DFT results

NbW2Si6 (space group C2/m, no. 12) by LDA (remark: doubtful: it includes the strain energy of another functional's geometry) → enthalpy of formation -0.46 eV atom⁻¹
PbAl2ZrO6 (space group R32, no. 155) by TPSS → enthalpy of formation -2.68 eV atom⁻¹
SrAl2TiO6 (space group P4/mmm) by LDA (remark: doubtful: it includes the strain energy of another functional's geometry) → enthalpy of formation -3.16 eV atom⁻¹
AsP2 (space group P2_1/m, no. 11) by MACE-MPA-0 (machine-learned potential) (remark: doubtful: it includes the strain energy of another functional's geometry) → enthalpy of formation 0.20 eV atom⁻¹